Crystal, Space group, Method, Calculated VBM–CBM gap [eV]
orthorhombic yttrium(III) telluride (Y₂Te₃), Fddd, HSE06, 1.17